1. Nb4V2C3(110) slab [C2/m], 9.0 Å film: DFT (PBE) average distance from each atom to its closest neighbor 2.075 Å, z_max − z_min of the slab's atomic positions 8.319 Å, shortest interatomic distance d_min 1.984 Å
2. Ga3P2As [P3m1], neutral vacancy on the Ga sublattice (next to 4 P), 24-atom cell: DFT (r2SCAN) average outward displacement of the defect's nearest neighbors -0.026 Å, maximum atomic displacement in the host lattice 0.131 Å
3. ScInN2 [Pmm2]: DFT (r2SCAN) V/N 12 A^3/atom
4. alpha-molybdenum trioxide [Pnma], two-dimensional crystal, 1 layer: rev-vdW-DF2 energy of cleavage 0.3 J/m²
5. ceria (CeO2), (111) surface, 9.3 Å film: MACE-MPA-0 (machine-learned potential) surface energy per unit area 0.6 J/m²; vs lab value: CeO2 (Fm-3m): mean surface energy = 1.16 J/m² (surface enthalpy, anhydrous surface, averaged over facets, calorimetry on nanoparticles)
6. GaAlN2 [C222], neutral N vacancy, under -0.5% of biaxial strain in the (110) plane ({100} on the underlying cubic axes), 32-atom cell: DFT (PBE) net spin magnetisation per cell 0.925 μB, maximum spin magnetic moment on a single atom 0.113 μB
7. Mg3Zn2HgO6(100) slab [C2], 4.9 Å film: DFT (PBEsol) electron affinity (EA) 4.3 eV
8. MnZnS2(11-20) slab [P3m1], 5.8 Å film: DFT (r2SCAN) (remark: not the ground state) maximum spin magnetic moment on a single atom 4.417 μB
9. Ta2AsP [P-6m2]: r²SCAN+SOC electronic DOS in a window of about ±0.4 eV centered on the Fermi energy 0.146 states/eV per atom
10. chalcopyrite copper gallium sulfide(110) slab, 5.7 Å film: DFT (PBE) electron affinity (EA) 4.4 eV
11. cuprite (cuprous oxide), neutral interstitial O, 24-atom cell: rev-vdW-DF2 (remark: doubtful: the moment doesn't fit the electron count, so bands are partly filled on this k-mesh) net spin magnetisation per cell 1.875 μB, maximum spin magnetic moment on a single atom 0.360 μB
12. Si6GeC5 [P31m], neutral H in an interstitial position, 36-atom cell: DFT (PBE) net spin magnetisation per cell 0.926 μB, maximum spin magnetic moment on a single atom 0.084 μB